| Compound | Space group | System | Method | Remark | Result |
|---|---|---|---|---|---|
| organosilicate glass (SiCOH) with one methyl group to each Si (modelled as Si22C22O33H66) | - | one CO2 molecule, at one cell's lowest site, centred 2.34 Å from the nearest atom of the undisturbed glass, closest contact O to H 2.45 Å | r2SCAN on r2SCAN+rVV10 geometries | not checked against measurements; the glass is a bond-switching model | incorporation energy relative to the isolated gas species (negative if bound) -0.10 eV |
| AlCTa2 | No. 194 | W in an interstitial position | RPBE on r2SCAN geometries | not checked against measurements | solution energy of W relative to bulk W 3.11 eV |
| NW | No. 221 | Zn atom occupying a W lattice site, rich limits set by the pure elements or spontaneous vacancies, ignoring other compounds | RPBE on r2SCAN geometries | not checked against measurements | solution energy of Zn under W-rich conditions, relative to bulk Zn 2.68 eV; solution energy of Zn under N-rich conditions, relative to bulk Zn 2.20 eV |
| H-free a-SiO_xC_y with 9 at.% C (cell composition Si42C10O64) | - | one CH4 molecule, at one cell's lowest site, centred 3.49 Å from the nearest atom of the undisturbed glass, closest contact H to O 2.76 Å | r2SCAN on r2SCAN+rVV10 geometries | not checked against measurements; the glass is a bond-switching model | incorporation energy relative to the isolated gas species (negative if bound) -0.10 eV |
| Ca_i in amorphous Si4O5N2 | - | charge 0, mean over cells' lowest sites | r2SCAN+rVV10 on r2SCAN geometries | not checked against measurements; a learned potential made the glass | solution energy relative to bulk Ca -2.42 eV; solution energy relative to a free Ca atom -4.65 eV |
| amorphous Si28B24N54C8H10 cell representing SiBCN with 8 at.% H | - | one H2 molecule, at one cell's lowest site, centred 2.53 Å from the nearest atom of the undisturbed glass, closest contact H to H 2.51 Å | r2SCAN on r2SCAN+rVV10 geometries | not checked against measurements; the glass is a bond-switching model; for the intact gas, which may also react with the glass | incorporation energy relative to the isolated gas species (negative if bound) -0.06 eV |
| Rh | No. 225 | bound vacancy–boron pair, B next to 5 Rh, including the vacancy's formation, B taken from α-rhombohedral B | RPBE on rescaled r2SCAN geometries | not checked against measurements | solution energy without ZPE correction 0.96 eV |
| Mo3Si | No. 223 | H in an interstitial position, most stable site, H taken from H2 gas | RPBE on rescaled r2SCAN geometries | not checked against measurements | solution energy without ZPE correction 1.10 eV; solution energy E_sol with r²SCAN ZPE 1.24 eV |
| SiTi | No. 62 | bound N–vacancy pair, with the vacancy on the Si site,, N next to 5 Ti, including the vacancy's formation, N taken from NH3 with release of H2, removed Si referred to the pure element | RPBE on rescaled r2SCAN geometries | not checked against measurements | solution energy without ZPE correction 1.89 eV; solution energy E_sol with r²SCAN ZPE 1.47 eV |
| RhSi | Pnma | interstitial N, most stable site, N next to 3 Si and 1 Rh, N taken from NH3 with release of H2 | DFT (r2SCAN) | not checked against measurements | solution energy without ZPE correction 3.05 eV; E_sol (with ZPE) 2.65 eV |
| lanthanum interstitial in hydrogenated silicon nitride glass (SiN:H), 20 at.% hydrogen | - | charge +1, Fermi level at mid-gap, mean over cells' lowest sites | PBEsol on r2SCAN geometries | not checked against measurements; the glass is a bond-switching model; the guest binds to a flaw of the glass in some cells; this method may prefer other sites | solution energy relative to bulk La -2.95 eV; solution energy relative to a free La atom -7.69 eV |
| La_i in amorphous SiO2 | - | charge +2, Fermi level at mid-gap, mean over cells' lowest sites | r2SCAN+rVV10 on r2SCAN geometries | not checked against measurements; a learned potential made the glass; charge or spin leaves the guest in some cells | solution energy relative to bulk La -1.03 eV; solution energy relative to a free La atom -5.24 eV |
| HfN | No. 225 | Li atom occupying a Hf lattice site, rich limits set by the pure elements or spontaneous vacancies, ignoring other compounds | RPBE on r2SCAN geometries | not checked against measurements | solution energy of Li under Hf-rich conditions, relative to bulk Li -0.33 eV; solution energy of Li under N-rich conditions, relative to bulk Li -1.09 eV |
| extra Bi atom in organosilicate glass (SiCOH) with CH2 as a quarter of its bridges | - | charge +2, Fermi level at mid-gap, mean over cells' lowest sites | PBEsol on r2SCAN geometries | not checked against measurements; the glass is a bond-switching model | solution energy relative to bulk Bi 5.24 eV; solution energy relative to a free Bi atom 2.34 eV |
| Si2Ta | No. 180 | Mg atom occupying a Si lattice site, rich limits set by the pure elements or spontaneous vacancies, ignoring other compounds | optB86b-vdW on r2SCAN geometries | not checked against measurements | solution energy of Mg under Ta-rich conditions, relative to bulk Mg 0.51 eV; solution energy of Mg under Si-rich conditions, relative to bulk Mg 1.19 eV |
| Al2Cu | No. 140 | Hf atom occupying a Cu lattice site, rich limits set by the pure elements or spontaneous vacancies, ignoring other compounds | DFT (r2SCAN) | not checked against measurements | solution energy of Hf under Cu-rich conditions, relative to bulk Hf 2.02 eV; solution energy of Hf under Al-rich conditions, relative to bulk Hf 1.54 eV |
| WSi2 | I4/mmm | interstitial Sn | PBEsol on r2SCAN geometries | not checked against measurements; may not be converged with the cell's size; a lower, disordered structure isn't counted; it pushes an atom of Si off its site | solution energy of Sn relative to bulk Sn 8.52 eV |
| Si2Ti | No. 70 | Ru atom occupying a Ti lattice site | PBEsol on r2SCAN geometries | not checked against measurements | defect formation energy of dissolved Ru, chemical potentials fixed by bulk Ru and bulk Ti 0.40 eV |
| organosilicate glass (SiCOH) with two methyl groups to three Si (modelled as Si27C18O45H54) | - | one Kr atom, at one cell's lowest site, centred 2.77 Å from the nearest atom of the undisturbed glass, closest contact Kr to H 2.90 Å | r2SCAN on r2SCAN+rVV10 geometries | not checked against measurements; the glass is a bond-switching model | incorporation energy relative to the isolated gas species (negative if bound) -0.03 eV |
| Bi dissolved interstitially in a-SiCN:H with 39% H | - | charge +3, Fermi level at mid-gap, mean over cells' lowest sites | HSE06 on r2SCAN geometries | not checked against measurements; the glass is a bond-switching model; the glass settled further in some cells | solution energy relative to a free Bi atom 4.33 eV |
| an extra Zn atom in amorphous SiO2 of ordinary density, built by bond switching | - | charge 0, mean over cells' lowest sites | r2SCAN+rVV10 on r2SCAN geometries | not checked against measurements; the glass is a bond-switching model | solution energy relative to bulk Zn 1.36 eV; solution energy relative to a free Zn atom -0.33 eV |
| amorphous HfO2 | - | one H2O molecule, at one cell's lowest site, centred 2.1 Å from the nearest atom of the undisturbed glass, closest contact H to O 1.33 Å | rev-vdW-DF2 on r2SCAN+rVV10 geometries | not checked against measurements; a learned potential made the glass; for the intact gas, which may also react with the glass | incorporation energy relative to the isolated gas species (negative if bound) -0.14 eV |
| W | No. 229 | substitutional Na atom | DFT (r2SCAN) | not checked against measurements | solution energy of Na relative to bulk Na 3.81 eV |
| a-SiOₓ with x = 1.5 and one extra Al atom | - | charge +3, Fermi level at mid-gap, mean over cells' lowest sites | DD-PBE0 on r2SCAN geometries | not checked against measurements; the glass is a bond-switching model | solution energy relative to a free Al atom 2.10 eV |